| Compound | System | Theory | Remark | Formation energy at the electrode's Fermi level (against O2 molecules) [eV] | Scavenging energy to move this site's O into the electrode (negative if favourable) (between the electrode's inner atoms) [eV] | Scavenging energy to move this site's O into the electrode (negative if favourable) (in a vacancy of N that the electrode already has) [eV] | Energy to move this site's O to the nearer interface (negative if favourable) [eV] |
|---|---|---|---|---|---|---|---|
| an O vacancy in a stack of amorphous HfO2 between TiN(001) electrodes | 2.2 Å from the electrode's outer plane at interface 2, at a site bonded to 3 Hf + 1 Ti, 8.6×10¹³ per cm² | LAK | one site in one model; the defect moves or rebonds away from this site; not checked against measurements | 5.42 | 7.33 | 0.91 | 0.48 |